First-principles data

compound; space group; method; result
ordered Mg0.2Hg0.8Te; No. 119; r2SCAN+rVV10; bulk modulus 42 GPa
Ag2 Ba1 Ge1 Se1 Te3; No. 1; r2SCAN+rVV10; "bulk over shear modulus 2.51; longitudinal sound speed 2.72 km/s; transverse sound speed 1.39 km/s; mean sound speed 1.55 km/s; Debye temperature 148 K; minimum lattice thermal conductivity 0.31 W/(m K)"
Tl3OAt; P63/mmc; r2SCAN+rVV10; "field gradient Vzz (At) -30.1 ×10²¹ V/m²; field gradient's asymmetry (At) 0.00"
As2 Hf1 O8 Ra1; No. 12; DFT (r2SCAN); "electrons per atom (filled shells, Hf 5d) 1.7; band centre from the valence band top (filled shells, Hf 5d) -3.31 eV; electrons per atom (filled shells, As 4s) 0.5; band centre from the valence band top (filled shells, As 4s) -7.97 eV; electrons per atom (filled shells, As 4p) 1.2; band centre from the valence band top (filled shells, As 4p) -4.31 eV"
As12 Pr1 Ru4; No. 204; DFT (r2SCAN); "interband ε2 (3 eV) 22; interband ε2 (5 eV) 14"
Al3 Mg2 Ru1; No. 194; DFT (r2SCAN); states at the Fermi level 0.58 per eV per atom
YRhP; P-6m2; DFT (r2SCAN); "plasma frequency 5.08 eV; rms Fermi velocity 5.91 ×10⁵ m/s; resistivity times mean free path 12.2 ×10⁻¹⁶ Ω m²; lowest plasma frequency 2.54 eV; highest plasma frequency 5.96 eV; resistivity times mean free path along best axis 9.40 ×10⁻¹⁶ Ω m²"
In4 La3 Li2; No. 12; DFT (r2SCAN); states at the Fermi level 0.23 per eV per atom
Ce1 Li2 Pb1 Se4; No. 10; DFT (r2SCAN); "nearest neighbours (Ce–Se) 2.82 Å; nearest neighbours (Li–Se) 2.82 Å; nearest neighbours (Pb–Se) 3.02 Å"
Cl6 Cs2 Na1 Tl3; No. 12; hybrid DFT (HSE06); "calculated least direct gap 4.40 eV; calculated band gap with spin-orbit coupling 4.15 eV; calculated least direct gap with spin-orbit coupling 4.22 eV"
Ba4 Na1 O12 Sb3; No. 229; DFT (r2SCAN); "electrons per atom (filled shells, O 2p) 5.2; band centre from the valence band top (filled shells, O 2p) -1.75 eV"
Cd2 Hf1 Na3 O6; No. 12; DFT (r2SCAN); net magnetic moment 0.08 μB/atom